Within ωB97X-D3(BJ), the saddle point for the gas-phase SiH$_{2}$Cl$_{2}$ + (CH$_{3}$)$_{3}$CNH$_{2}$ → SiHCl$_{2}$NHC(CH$_{3}$)$_{3}$ + H$_{2}$ protonolysis reaction (on the singlet potential energy surface) is found to have a H-H distance (forming bond) of 1.09 Å and a H-H Mayer bond order (forming bond) of 0.44.
Within PBE0-D3(BJ), gaseous H2 is found to have a H-H distance of 0.74 Å.
Within ωB97X-D3(BJ), the gas-phase oxidative-addition TS for Pt(PF$_{3}$)$_{3}$ + H$_{2}$ → PtH$_{2}$(PF$_{3}$)$_{3}$ (elementary reaction 2 of 2 in the spin-singlet route) is found to have a H-H distance (bond that the reaction breaks) of 1.39 Å, a H-H Mayer bond order (bond that the reaction breaks) of 0.30, a Pt-H distance (shorter bond that the reaction forms) of 1.62 Å, a Pt-H Mayer bond order (shorter bond that the reaction forms) of 0.62, a Pt-H distance (longer bond that the reaction forms) of 1.64 Å and a Pt-H Mayer bond order (longer bond that the reaction forms) of 0.62.
the reactant complex (RC) of the protolysis SiH$_{2}$Cl$_{2}$(g) + N$_{2}$H$_{4}$(g) → SiHCl$_{2}$NHNH$_{2}$(g) + H$_{2}$(g) (in the singlet electronic state) was studied in ωB97X-D3(BJ), where its H-H distance (bond that the reaction forms) equals 2.59 Å and its H-H Mayer bond order (bond that the reaction forms) equals 0.00.
the homogeneous gas reaction in which CuI oxidatively adds H$_{2}$ to afford CuH$_{2}$I was studied in ωB97X-D3(BJ) (remark: a species has a lower, rearranged form; the path may end in a higher isomer of the product; a species is a high-lying triplet, not what would really form), where its H-H distance (broken bond, in the product) equals 3.13 Å, its H-H Mayer bond order (broken bond, in the product) equals 0.04, its Cu-H distance (shorter new bond in the product) equals 1.52 Å, its Cu-H Mayer bond order (shorter new bond in the product) equals 0.72, its Cu-H distance (longer new bond in the product) equals 1.62 Å and its Cu-H Mayer bond order (longer new bond in the product) equals 0.56.
the gas-phase oxidative addition Ir(hfac)(CO)2 + H2 → IrH2(hfac)(CO)2 (hfac: hexafluoroacetylacetonate) was studied in ωB97X-D3(BJ), where its H-H distance (broken bond, in the product) equals 2.14 Å, its H-H Mayer bond order (broken bond, in the product) equals 0.03, its Ir-H distance (shorter new bond in the product) equals 1.57 Å, its Ir-H Mayer bond order (shorter new bond in the product) equals 0.89, its Ir-H distance (longer new bond in the product) equals 1.60 Å and its Ir-H Mayer bond order (longer new bond in the product) equals 0.85.
the gas-phase reaction C6H5NH2 + SiH(NH2)3 → H2 + Si(NH2)3(NHC6H5) (second reactant: a molecular model of a hydride on nitride; surface modeled: silicon nitride) was studied in ωB97X-D3(BJ), where its H-H distance (new bond in the first product) equals 0.76 Å, its H-H Mayer bond order (new bond in the first product) equals 1.00, its Si-N distance (new bond in the second product) equals 1.73 Å, its Si-N Mayer bond order (new bond in the second product) equals 1.07 and its Hirshfeld charge on the Si in the second product equals 0.48 e.
the transition structure for gas-phase silyl-group transfer between SiH$_{3}$N(CH$_{3}$)$_{2}$ and SiH$_{4}$ to form CH$_{3}$N(CH$_{3}$)SiH$_{2}$SiH$_{3}$ and H$_{2}$ (on the singlet potential energy surface) was studied in ωB97X-D3(BJ), where its H-H distance (forming bond) equals 1.05 Å and its H-H Mayer bond order (forming bond) equals 0.38.
the gas-phase oxidative addition Rh(MeCp) + H2 → RhH2(MeCp) was studied in ωB97X-D3(BJ), where its H-H distance (broken bond, in the product) equals 1.84 Å, its H-H Mayer bond order (broken bond, in the product) equals 0.05, its Rh-H distance (new bond in the product) equals 1.56 Å, its Rh-H Mayer bond order (new bond in the product) equals 0.89 and its Hirshfeld charge on the Rh in the product equals 0.24 e.
the homogeneous gas reaction in which Co(CH$_{2}$CHCH$_{2}$)(CO)$_{2}$ oxidatively adds H$_{2}$ to afford CoH$_{2}$(CH$_{2}$CHCH$_{2}$)(CO)$_{2}$ was studied in ωB97X-D3(BJ) (remark: a species has a lower, rearranged form), where its H-H distance (broken bond, in the product) equals 1.69 Å, its H-H Mayer bond order (broken bond, in the product) equals 0.11, its Co-H distance (new bond in the product) equals 1.46 Å and its Hirshfeld charge on the Co in the product equals -0.02 e.
the transition state of the gas-phase protolysis SiHCl3 + (CH3)2NNH2 → SiCl3NHN(CH3)2 + H2 (singlet path) was studied in ωB97X-D3(BJ), where its H-H distance (forming bond) equals 1.06 Å and its H-H Mayer bond order (forming bond) equals 0.42.
Within ωB97X-D3(BJ), the transition state of the gas-phase protolysis MoH2Cp2 + N2H4 → MoH(NH2NH)Cp2 + H2 (elementary reaction 1 of 2 in the spin-singlet route) is found to have a H-H distance (bond that the reaction forms) of 1.47 Å and a H-H Mayer bond order (bond that the reaction forms) of 0.27.
the transition state of the gas-phase addition Ta((CH3)3CN)(N(CH3)2)3 + H2 → TaH((CH3)3CNH)(N(CH3)2)3 (singlet path) was studied in ωB97X-D3(BJ), where its H-H distance (breaking bond) equals 1.11 Å, its H-H Mayer bond order (breaking bond) equals 0.38, its Ta-H distance (forming bond) equals 2.06 Å, its Ta-H Mayer bond order (forming bond) equals 0.58, its H-N distance (forming bond) equals 1.31 Å and its H-N Mayer bond order (forming bond) equals 0.32.
gas-phase abstraction from Ni(dmap)2 by atomic H to form Ni(CH$_{3}$N(CH$_{2}$)CH$_{2}$CH(CH$_{3}$)O)(dmap) and H$_{2}$ (dmap: 1-dimethylamino-2-propoxide) was studied in ωB97X-D3(BJ), where its H-H distance (new bond in the second product) equals 0.76 Å and its H-H Mayer bond order (new bond in the second product) equals 1.00.
the homogeneous gas reaction in which RhCl(CO)$_{2}$ oxidatively adds H$_{2}$ to afford RhH$_{2}$Cl(CO)$_{2}$ was studied in ωB97X-D3(BJ) (remark: a species has a lower, rearranged form), where its H-H distance (broken bond, in the product) equals 1.48 Å, its H-H Mayer bond order (broken bond, in the product) equals 0.12, its Rh-H distance (new bond in the product) equals 1.54 Å, its Rh-H Mayer bond order (new bond in the product) equals 0.85 and its Hirshfeld charge on the Rh in the product equals 0.22 e.
Within ωB97X-D3(BJ), the vapor-phase abstraction reaction of SiH$_{2}$I$_{2}$ with hydrogen atoms producing SiHI$_{2}$ and H$_{2}$ is found to have a H-H distance (new bond in the second product) of 0.76 Å and a H-H Mayer bond order (new bond in the second product) of 1.00.
Within ωB97X-D3(BJ), the gas-phase oxidative addition Ir(C2H4)(acac) + H2 → IrH2(C2H4)(acac) (acac: acetylacetonate) is found to have a H-H distance (broken bond, in the product) of 1.45 Å, a H-H Mayer bond order (broken bond, in the product) of 0.15, a Ir-H distance (new bond in the product) of 1.55 Å, a Ir-H Mayer bond order (new bond in the product) of 0.85 and a Hirshfeld charge on the Ir in the product of 0.16 e.
Within ωB97X-D3(BJ), the gas-phase oxidative-addition pathway from RhCl3 + H2 to RhH2Cl3 is found to have a H-H distance (reacting bond in the second reactant) of 0.76 Å and a H-H Mayer bond order (reacting bond in the second reactant) of 1.00.
the transition state of the gas-phase oxidative addition WCp2 + H2 → WH2Cp2 (on the singlet potential energy surface) was studied in ωB97X-D3(BJ) (remark: spin-contaminated), where its H-H distance (breaking bond) equals 0.77 Å, its H-H Mayer bond order (breaking bond) equals 0.91, its W-H distance (shorter forming bond) equals 2.69 Å, its W-H Mayer bond order (shorter forming bond) equals 0.08, its W-H distance (longer forming bond) equals 2.74 Å and its W-H Mayer bond order (longer forming bond) equals 0.07.
the gas-phase oxidative-addition TS for CuI + H$_{2}$ → CuH$_{2}$I (triplet pathway) was studied in ωB97X-D3(BJ), where its H-H distance (breaking bond) equals 1.29 Å, its H-H Mayer bond order (breaking bond) equals 0.14, its Cu-H distance (shorter forming bond) equals 1.52 Å, its Cu-H Mayer bond order (shorter forming bond) equals 0.79, its Cu-H distance (longer forming bond) equals 1.84 Å and its Cu-H Mayer bond order (longer forming bond) equals 0.35.
the TS of the addition reaction MoOF$_{4}$(g) + H$_{2}$(g) → MoH(OH)F$_{4}$(g) (on the singlet potential energy surface) was studied in ωB97X-D3(BJ), where its H-H distance (breaking bond) equals 1.16 Å, its H-H Mayer bond order (breaking bond) equals 0.28, its Mo-H distance (forming bond) equals 1.83 Å, its Mo-H Mayer bond order (forming bond) equals 0.69, its H-O distance (forming bond) equals 1.17 Å and its H-O Mayer bond order (forming bond) equals 0.48.
Within ωB97X-D3(BJ), the gas-phase reaction HF + SiH(OSiH3)3 → H2 + SiF(OSiH3)3 (second reactant: a molecular model of a hydride; surface modeled: silica) is found to have a H-H distance (new bond in the first product) of 0.76 Å, a H-H Mayer bond order (new bond in the first product) of 1.00, a Si-F distance (new bond in the second product) of 1.58 Å, a Si-F Mayer bond order (new bond in the second product) of 1.22 and a Hirshfeld charge on the Si at the reaction site in the second product of 0.63 e.
Within ωB97X-D3(BJ), an intermediate species in the vapor-phase oxidative addition IrCl3 + H2 → IrH2Cl3 (multiplicity = 3, bonds present: both old and new) is found to have a H-H distance (bond that the reaction breaks) of 0.89 Å, a H-H Mayer bond order (bond that the reaction breaks) of 0.56, a Ir-H distance (bond that the reaction forms) of 1.73 Å and a Ir-H Mayer bond order (bond that the reaction forms) of 0.39.
Within ωB97X-D3(BJ), the addition reaction CrO$_{2}$Cl$_{2}$ + H$_{2}$ → Cr(OH)$_{2}$Cl$_{2}$ in the gas phase is found to have a H-H distance (broken bond, in the product) of 4.03 Å, a H-H Mayer bond order (broken bond, in the product) of 0.00, a H-O distance (new bond in the product) of 0.97 Å, a H-O Mayer bond order (new bond in the product) of 0.92 and a Hirshfeld charge on the Cr in the product of 0.67 e.
Within ωB97X-D3(BJ), the vapor-phase abstraction reaction of SiH$_{2}$Cl$_{2}$ with hydrogen atoms producing SiHCl$_{2}$ and H$_{2}$ is found to have a H-H distance (new bond in the second product) of 0.76 Å and a H-H Mayer bond order (new bond in the second product) of 1.00.
Within ωB97X-D3(BJ), an intermediate of the gas-phase oxidative addition Rh(EtCp) + H2 → RhH2(EtCp) (triplet PES, product bonds already made and reactant bonds still in place) is found to have a H-H distance (bond that the reaction breaks) of 0.87 Å, a H-H Mayer bond order (bond that the reaction breaks) of 0.64, a Rh-H distance (shorter bond that the reaction forms) of 1.72 Å, a Rh-H Mayer bond order (shorter bond that the reaction forms) of 0.38, a Rh-H distance (longer bond that the reaction forms) of 1.73 Å and a Rh-H Mayer bond order (longer bond that the reaction forms) of 0.38.
Within ωB97X-D3(BJ), the reactant complex of the gas-phase protolysis WH2Cp2 + HCOOH → WH(HCOO)Cp2 + H2 (in the singlet electronic state) is found to have a H-H distance (bond that the reaction forms) of 1.75 Å and a H-H Mayer bond order (bond that the reaction forms) of 0.00.
the gas-phase oxidative-addition TS for RhCl(CO)$_{2}$ + H$_{2}$ → RhH$_{2}$Cl(CO)$_{2}$ (elementary reaction 2 of 2 in the spin-singlet route) was studied in ωB97X-D3(BJ), where its H-H distance (bond that the reaction breaks) equals 1.34 Å, its H-H Mayer bond order (bond that the reaction breaks) equals 0.19, its Rh-H distance (bond that the reaction forms) equals 1.54 Å and its Rh-H Mayer bond order (bond that the reaction forms) equals 0.80.
Within ωB97X-D3(BJ), the gas-phase oxidative-addition pathway from IrCl3 + H2 to IrH2Cl3 (remark: a species has a lower, rearranged form) is found to have a H-H distance (broken bond, in the product) of 1.73 Å, a H-H Mayer bond order (broken bond, in the product) of 0.06, a Ir-H distance (new bond in the product) of 1.53 Å, a Ir-H Mayer bond order (new bond in the product) of 0.88 and a Hirshfeld charge on the Ir in the product of 0.30 e.
an intermediate of the gas-phase oxidative addition RhCp + H2 → RhH2Cp (triplet, with both the old and the new bonds) was studied in ωB97X-D3(BJ), where its H-H distance (bond that the reaction breaks) equals 0.86 Å, its H-H Mayer bond order (bond that the reaction breaks) equals 0.65, its Rh-H distance (shorter bond that the reaction forms) equals 1.72 Å, its Rh-H Mayer bond order (shorter bond that the reaction forms) equals 0.35, its Rh-H distance (longer bond that the reaction forms) equals 1.77 Å and its Rh-H Mayer bond order (longer bond that the reaction forms) equals 0.36.